Computed values

Within HSE12s, the (010) surface plane of Mo6 Nb1 W3 [P21/m] (film thickness 8.9 Å) is found to have a calculated band gap Eg of 0.00 eV.

Zr7P4 [P-1] was studied in SOGGA, where its density of electronic states g(E) within roughly 0.4 eV on either side of the Fermi level equals 0.693 states/eV per atom.

Ga5BN6 [P-62m] was studied in vdW-DF3-opt2, where its atomic volume equals 12.6 A^3/atom.

The (110) surface plane of Pt3 Sn2 [Pnma] (film thickness 8.9 Å) was studied in PET-OMat-S (machine-learned potential), where its E_surf equals 0.90 J m⁻².

Within r²SCAN, Au incorporated on the Zn sublattice in Ag2 Sn1 Zn2 [P4/mbm] (1/12 substitution) is found to have an a-axis lattice constant of 7.769 angstrom, a lattice constant c of 3.024 angstrom, a mean distance between the dopant and its 11 nearest neighbours of 2.872 angstrom and a volumetric strain based on volume per atom of 0.489 %.

Cu2 Ga2 Mg1 Sc1 [P-3m1] was studied in r2SCAN+D3(BJ), where its atomic volume equals 15.6 A^3/atom.

Fe2 Ni1 Pt1 [I4/mmm] was studied in LDA, where its calculated band gap Eg equals 0.00 eV.

The (101) surface plane of Al8 Si1 [I4/mmm] (film thickness 3.6 Å) was studied in HSE06 (remark: doubtful: it includes the strain energy of another functional's geometry), where its E_surf equals 1.11 J m⁻².

Zr incorporated on the Ti sublattice (next to 12 Co and 4 Ti) in Co8 Nb1 Ti3 [Cm] (1/9 substitution) was studied in GGA-PBEsol (remark: doubtful: it relaxed to a cell whose proportions differ from the given one's by over 8%), where its substitution energy equals -0.03 eV.

Al2 Cu1 Ti1 [R-3m] was studied in EAM (force field), where its atomic volume equals 15.9 A^3/atom.

The (010) surface plane of Ge1 Ir1 Ti1 [Pnma] (film thickness 7.9 Å) was studied in MS-B86bl, where its E_vac − E_CBM equals 4.31 eV.

Bi1 In2 Sb1 Sn2 [P-4m2] was studied in rMS-RPBEl (remark: doubtful), where its density of electronic states g(E) within roughly 0.4 eV on either side of the Fermi level equals 0.332 states/eV per atom.